Au2Ag3In5Sn2 (space group No. 8), -1% biaxial strain in the (001) plane / DFT-PBEsol / mean atomic volume 21.6 Å³/atom